Formula; System; Method; Remark; Result
α-cristobalite SiO2(101) slab bearing 4.9 single silanols (≡Si-OH) per square nanometer of surface; band of the bend of OH bonded to Si (one mode per cell) at the reacting site before the step Hf-O-H* + SiH(NMe2)3 → Hf-O-SiH(NMe2)2* + HNMe2 (earlier: HfCl4 binds at O-H and loses Cl as HCl, then H2O replaces the grafted group's Cl with OH, releasing HCl (three times)), 1.6 nm² cell; GGA-PBEsol; "not checked against measurements; rough, from few k-points"; infrared intensity per cell, sum of the two in-plane polarizations 41 km/mol
Si(110) surface with all other sites capped by H; band of the antisymmetric Ge-H stretch of GeH3 bonded to Si (2 modes per cell) at the reacting site after the step Ge2H6(g) → GeH3* + GeH3* (at two top atoms that face each other across a trough (bare Si and bare Si)), 1.3 nm² cell; rev-vdW-DF2; "not checked against measurements; the product may have lower forms"; IR band intensity per simulation cell (electric field along the surface normal) 2.8 km/mol
amorphous InGaZnO4 with 6.9 OH per nm²; "band of the antisymmetric Al-C stretch of CH3 bonded to Al (mixed with the skeletal bend at Al bonded to two C and two O; one mode per cell) at the reacting site before the step O-H* + O-AlMe2* → (O)2AlMe* + CH4 (earlier: AlMe3 monomer binds at O-H and loses Me as CH4), 1.2 nm² cell"; GGA-PBEsol; "not checked against measurements; one small patch, and a learned potential made the glass"; IR band intensity per simulation cell (electric field along the surface normal) 6.4 km/mol